DFT results

Within r²SCAN, a (121)-oriented Sc3Cu4Ge4 surface [Immm] is found to have an adsorption energy of whole NH3 in r2SCAN of -1.25 eV.